formula; space group; system; functional; result
tetragonal Al3 In3 Lu1 Mg1; #115; -; PET-OMat-S (machine-learned potential); "Voigt–Reuss–Hill shear modulus 19.81 GPa; E_Hill 53.15 GPa; elastic tensor component C11 92.56 GPa; elastic tensor component C12 31.98 GPa; elastic tensor component C13 43.02 GPa; elastic tensor component C33 83.13 GPa"
Al6 S2 Se1 Te3; -; freestanding sheet; r2SCAN; calculated E_g^dir 2.008 eV
trigonal Al1 Ga1 N2; #156; -; r2SCAN; conduction-band effective mass 0.25 m_e
rhombohedral Al2 La1 Lu1 O6; #155; -; PBEsol; directionally averaged hole effective mass (harmonic mean) 0.919 m_e
rhombohedral Cd6 Se5 Te1; #146; -; PET-OMAD-S (machine-learned potential); E_f -0.53 eV atom⁻¹
V3Hf2Ta3C8; Pm; +3% biaxial strain in the (100) plane; r²SCAN+rVV10; DOS within ~0.4 eV of E_F 0.472 states/eV per atom
orthorhombic O6 Si2 Zr1; #21; ε_[100] = +2%, uniaxial; PBE; conduction-band effective mass 0.61 m_e
hexagonal C2 Cr4 Ga1 In1; #187; -; PET-OMat-S (machine-learned potential); lowest zone-center optical phonon frequency (negative if imaginary) 76.00 cm^-1